First-principles data

With rev-vdW-DF2, we obtain for SiI$_{3}$N(CH$_{3}$)$_{2}$* decomposition to N(CH$_{3}$)$_{2}$* and SiI$_{3}$* over the Si-terminated (210) facet of HfSi (lattice parameters ordered b < c < a) (remark: this method missed its lab check; it probably has a faster way to split; only an estimate, as no saddle converged) an apparent activation energy relative to the gas-phase reactant of -2.34 eV.

Calculations on hydrogen loss from adsorbed NH$_{3}$ (NH$_{3}$* → NH$_{2}$* + H*) on the Rh(211) slab carrying 1.7 preadsorbed C5H4Me groups per nm² (cell cross-section 1.78 nm^2) with optB88-vdW//rev-vdW-DF2 (remark: the same calculation in rev-vdW-DF2 missed its lab check on clean surfaces' barriers; the layer has a lower arrangement that the search missed; any barrier to entering the layer is left out) yield an apparent activation energy relative to the gas-phase reactant of 0.01 eV.